Measurements on unstrained ZrSe3 (P21/m) find a highest zone-centre phonon of 302 cm⁻¹ (298 K, Ag mode, Raman). We ran GFN1-xTB (tight binding) on monoclinic zirconium triselenide (P21/m) (uniaxially strained by +2% along [010]) (remark: without LO-TO splitting) and found that its maximum zone-center phonon frequency (no LO-TO splitting) is 243 cm^-1.
We ran LDA on orthorhombic ordered Mg0.25Zn0.75Se (Amm2) and found that its electron effective mass m* is 0.12 m₀.
When tetragonal Au2Cu2SnSb (I4mm) (under biaxial strain of -2% in the (001) plane) is calculated with PBEsol, the volume per atom is 17.8 Å^3/atom.
When tetragonal HfTiRuN3 (I4mm) is calculated with PBEsol, the E_f is -1.12 eV/atom.
We ran PBEsol on Ca6PtO8 (Fm-3m) and found that its static k value is 12.1.
We ran optB88-vdW on orthorhombic Y2Si3 (Imm2) and found that its volume per atom is 21.4 Å^3/atom.
When hexagonal ZrVB4 (P6/mmm) (1/1 SL) is calculated with PBEsol+DMFT, the calculated bandgap is 0.00 eV.
We ran GAM on tetragonal SrScSb (P4/nmm) and found that its volume per atom is 31.4 Å^3/atom.
When monoclinic K2YInO4 (P2/m) is calculated with SevenNet-0 (machine-learned potential), the incompressibility is 83 GPa.
We ran HSE06 on Cd4MgTe5 (R-3m) (remark: doubtful: it includes the strain energy of another functional's geometry) and found that its E_f is -0.50 eV/atom.
We ran HSE06 on rhombohedral MoWO3 (R3c) and found that its calculated bandgap is 0.00 eV.
When tetragonal MoFe2ScN (P4/mmm) is calculated with TM, the volume per atom is 12.5 Å^3/atom.
When tetragonal Ti4Cu (I4/m) is calculated with MACE-MPA-0 (machine-learned potential), the volume per atom is 16.0 Å^3/atom.
When ZrTaGe2Si2 (C2/m) is calculated with AM05 (remark: doubtful: it includes the strain energy of another functional's geometry), the E_f is -0.39 eV/atom.
We ran vdW-DF2 on tetragonal Hf3Se2 (I4/mmm) and found that its frequency of the lowest Γ-point optical mode (negative values denote imaginary frequencies) is 63.89 cm^-1.
We ran r2SCAN on monoclinic Pt2Ag5 (C2/m) and found that its average DOS within approximately ±0.2 eV of the Fermi level is 0.296 states/eV per atom.